Simulation summary

Within GGA-PBE, trigonal SnTi2Sr2BaO9 (P3m1) ((11-20) plane strained biaxially by +3%, remaining dimensions unchanged) is found to have an E(ε) − E(0) of 18.63 meV atom⁻¹ and a mean in-plane stress (negative in compression) of 6.938 GPa.
α-cristobalite SiO2 (P41212) (-1.2% uniaxial strain along [100]) was studied in PET-MAD-S 1.6+D3(BJ) (machine-learned potential), where its E(ε) − E(0) equals 0.337 meV atom⁻¹ and its uniaxial stress (tension positive) equals -0.666 GPa.